Computed values

crystal, space group, case, functional, E_vac − EF [eV], measured
Ca2MgPd2, Immm, (112) surface, DFT-r2SCAN, 3.2, -
DyPtAl, "Pnma, #62", (210) slab, DFT-r2SCAN, 3.7, -
BaPd3Sb4, "Cmcm, #63", (021) slab, DFT-r2SCAN, 3.8, -
TaFe2Ru9Ga2Al4, "C2/m, #12", (110) slab, DFT-r2SCAN, 4.7, -
Nb2Tc2C3, "C2/m, #12", (201) slab, DFT-PBEsol, 4.4, -
indium(II) telluride (InTe), "Fm-3m, #225", (100) slab, DFT-r2SCAN, 4.5, -
CaCuB3As, "I4/mmm, #139", (001) slab, DFT-r2SCAN, 4.0, -
α-tungsten silicide, -, (101) slab, DFT-r2SCAN, 5.1, WSi2 (I4/mmm): work function 4.62 eV
Mg3Rh4Al, "I41/amd, #141", (101) slab, DFT-r2SCAN, 4.0, -
BaMg3Ag2, P6/mmm, (30-31) surface, DFT-r2SCAN, 3.1, -
CoNiSi4, "R-3m, #166", "(11-20) slab, NSP calculation", DFT-r2SCAN, 5.0, -
Ta2O3F3, "I213, #199", (100) slab, DFT-r2SCAN, 5.2, -
Mg2RhIrIn2, "P42/nnm, #134", (100) slab, DFT (LDA), 4.3, -
W2B3, "R-3m, #166", (10-11) slab, r2SCAN+rVV10, 4.4, -
La5Ge3N, P63/mcm, (11-22) surface, DFT-r2SCAN, 2.8, -
ZrTi3N3, "C2/m, #12", (001) slab, DFT-r2SCAN, 3.5, -